First-principles data

| crystal | symmetry | case | functional | remark | result |
|---|---|---|---|---|---|
| Pd4Zn2InSn | P4/mmm, no. 123 | - | GAM | - | density of states within about 0.2 eV of the Fermi energy 0.364 states/eV per atom |
| MnPd2Pb | Fm-3m, no. 225 | +2.4% biaxial strain in the (001) plane | AM05 | - | density of states within about 0.2 eV of the Fermi energy 0.517 states/eV per atom; avg. Fermi velocity vF 5.843 10⁵ m/s; spin polarisation of the electronic states near the Fermi level -16.41 %; highest spin moment of any atom 3.873 μ_B; average in-plane stress (tensile positive) 1.091 GPa |
| Zr2InAs | R3m, no. 160 | - | AM05 | - | density of states within about 0.2 eV of the Fermi energy 0.521 states/eV per atom; avg. Fermi velocity vF 3.758 10⁵ m/s |
| WRuAl2 | Ama2, no. 40 | on the lattice of WRuIr2 | mTASK | doubtful | density of states within about 0.2 eV of the Fermi energy 0.495 states/eV per atom |
| Rh5Zn | P4/mmm, no. 123 | - | rVV10 | - | density of states within about 0.2 eV of the Fermi energy 1.388 states/eV per atom |
| Ti2RuSi2 | Immm | +1.6% biaxial strain in the (001) plane, other dimensions held | r2SCAN | - | density of states within about 0.2 eV of the Fermi energy 0.665 states/eV per atom; E_strain 11.41 meV atom⁻¹; average in-plane stress (tensile positive) 7.465 GPa |
| LaRuC2 | Amm2 | on the lattice of LaCoC2 | BEEF-vdW | - | density of states within about 0.2 eV of the Fermi energy 0.414 states/eV per atom; avg. Fermi velocity vF 4.041 10⁵ m/s; polarization-averaged intraband plasma energy 3.990 eV; direction-averaged ρλ 14.48 10⁻¹⁶ Ω m² |
| NiAs-type TiSe | - | -1% biaxial strain in the (11-20) plane | HSE06 | - | density of states within about 0.2 eV of the Fermi energy 0.319 states/eV per atom; avg. Fermi velocity vF 2.989 10⁵ m/s; E_strain 1.071 meV atom⁻¹; average in-plane stress (tensile positive) -1.609 GPa |
| BaPt2As | I-42d, no. 122 | at 1 GPa | LDA | doubtful | density of states within about 0.2 eV of the Fermi energy 0.318 states/eV per atom |
| Hf3Rh | Fm-3m, no. 225 | - | MS2 | - | density of states within about 0.2 eV of the Fermi energy 1.256 states/eV per atom; avg. Fermi velocity vF 3.817 10⁵ m/s |
| Al5N2PSbAs | Cm, no. 8 | - | r2SCAN | doubtful: it relaxed to a cell whose proportions differ from the given one's by over 8% | density of states within about 0.2 eV of the Fermi energy 0.075 states/eV per atom |
| Sc4As3Se | Cmmm, no. 65 | - | HSE06 | - | density of states within about 0.2 eV of the Fermi energy 0.218 states/eV per atom; G_VRH 64.35 GPa; Hill Young's modulus EH 156.8 GPa; Poisson's ratio (Voigt–Reuss–Hill average) 0.218; vL (polycrystal) 6.014 km/s; shear sound speed (polycrystalline) 3.611 km/s |
| Cu3PSe4 | P-43m, no. 215 | - | PBEsol | - | density of states within about 0.2 eV of the Fermi energy 0.330 states/eV per atom |
| TaNbSi3C5 | P3m1 | at 4.5 GPa | HSE06 | doubtful: the average over energy may be far from the value at the Fermi level itself, and can even change the other way | density of states within about 0.2 eV of the Fermi energy 0.255 states/eV per atom |
| Co6SiGe2 | P-62m, no. 189 | - | WC | - | density of states within about 0.2 eV of the Fermi energy 1.346 states/eV per atom; spin polarisation of the electronic states near the Fermi level -58.68 %; highest spin moment of any atom 0.920 μ_B |
| V6GeSi | Pm-3 | - | rVV10 | - | density of states within about 0.2 eV of the Fermi energy 1.436 states/eV per atom |
| HfW3B4 | Pmm2, no. 25 | - | PBEsol | - | density of states within about 0.2 eV of the Fermi energy 0.327 states/eV per atom; G_VRH 201.1 GPa; Hill Young's modulus EH 495.9 GPa; Poisson's ratio (Voigt–Reuss–Hill average) 0.233; vL (polycrystal) 6.214 km/s; shear sound speed (polycrystalline) 3.667 km/s |
| InGaNAs | Pm, no. 6 | - | TM | - | density of states within about 0.2 eV of the Fermi energy 0.178 states/eV per atom |
| RuNiAgAl2 | I4mm | +2.25% biaxial strain in the (001) plane, other dimensions held | v2-sregTM | - | density of states within about 0.2 eV of the Fermi energy 0.404 states/eV per atom |
| ZrTiAg | I4mm, no. 107 | -2% uniaxial strain along [100] | LDA | - | density of states within about 0.2 eV of the Fermi energy 0.854 states/eV per atom; avg. Fermi velocity vF 2.941 10⁵ m/s |
| Y2Al | I4/mcm, no. 140 | - | r2SCAN+rVV10+SOC | - | density of states within about 0.2 eV of the Fermi energy 1.356 states/eV per atom |
| Ti3MoCu2 | P4/mmm, no. 123 | - | r2SCAN | - | density of states within about 0.2 eV of the Fermi energy 1.135 states/eV per atom; polarization-averaged intraband plasma energy 4.288 eV; Drude plasma frequency for light polarized in the basal plane 4.551 eV; Drude plasma frequency for light polarized along c 3.708 eV; direction-averaged ρλ 9.139 10⁻¹⁶ Ω m²; ab-plane ρ × λ 7.814 10⁻¹⁶ Ω m² |
| Ag2Zn5Al | I4/mmm, no. 139 | - | HSE06 | - | density of states within about 0.2 eV of the Fermi energy 0.272 states/eV per atom |
| Au2Ag2Al | I4/mmm | - | MS-PBEl | - | density of states within about 0.2 eV of the Fermi energy 0.257 states/eV per atom |
| MoMn2O6 | P-31m, no. 162 | - | r2SCAN | - | density of states within about 0.2 eV of the Fermi energy 0.195 states/eV per atom; spin polarisation of the electronic states near the Fermi level 47.78 %; highest spin moment of any atom 2.990 μ_B |
| TiAlC2 | P4/mmm, no. 123 | on the lattice of HfAlC2 | r2SCAN | - | density of states within about 0.2 eV of the Fermi energy 0.555 states/eV per atom; avg. Fermi velocity vF 4.307 10⁵ m/s; polarization-averaged intraband plasma energy 5.235 eV; Drude plasma frequency for light polarized in the basal plane 5.038 eV; Drude plasma frequency for light polarized along c 5.608 eV; direction-averaged ρλ 8.548 10⁻¹⁶ Ω m² |
| Sc6O | P-31m | at 2 GPa | r2SCAN | - | density of states within about 0.2 eV of the Fermi energy 1.400 states/eV per atom |
| Ti2V2N3 | C2/m | - | rSCAN | - | density of states within about 0.2 eV of the Fermi energy 0.544 states/eV per atom |
| ScNbB2 | Amm2, no. 38 | - | PBEsol | - | density of states within about 0.2 eV of the Fermi energy 0.638 states/eV per atom; avg. Fermi velocity vF 3.213 10⁵ m/s; G_VRH 156.9 GPa; Hill Young's modulus EH 367.4 GPa; polarization-averaged intraband plasma energy 4.323 eV; direction-averaged ρλ 10.65 10⁻¹⁶ Ω m² |
| Au3Ag2 | C2/m, no. 12 | at 2 GPa | r2SCAN-L | - | density of states within about 0.2 eV of the Fermi energy 0.256 states/eV per atom |
| TaZrMo4 | F-43m, no. 216 | on the lattice of HfZrMo4 | EV93 | - | density of states within about 0.2 eV of the Fermi energy 0.626 states/eV per atom |
| ZrAu2In | Pmmm, no. 47 | - | r2SCAN+SOC | - | density of states within about 0.2 eV of the Fermi energy 0.543 states/eV per atom |